{"formula": "Y-Al compound Y₃Al", "sg": "Pm-3m", "case": "(111) face, 5.4 Å thick film", "xc": "DFT (PBEsol)", "electron work function [eV]": 3.5}
{"formula": "TaSe₄ (tantalum selenide)", "sg": "P4/mcc", "case": "(110) face, 16.7 Å thick film", "xc": "r2SCAN meta-GGA", "electron work function [eV]": 4.1}